DFT results

formula, symmetry, theory, X-ray linear dichroism (XLD) at the fluorine K edge [Mb], redshift of the first fluorine K-edge peak from the conduction band onset by the Bethe-Salpeter equation [eV]
NSF₃, "P6₃mc, No. 186", BSE on r2SCAN, 0.868, 5.7
PNF₂, "Cmc2₁, No. 36", BSE on r2SCAN, 2.626, 3.8